DFT results

crystal; method; remark; free energy of adsorption with harmonic vibrational contributions at 200 °C and 10 Pa [eV]; free energy of adsorption with harmonic vibrational contributions at 300 °C and 10 Pa [eV]; free energy of adsorption with harmonic vibrational contributions at 400 °C and 10 Pa [eV]
AlF3/Mo(111); RPBE//rev-vdW-DF2; the same calculation in rev-vdW-DF2 missed its lab check on binding energies; -1.22; -0.97; -0.71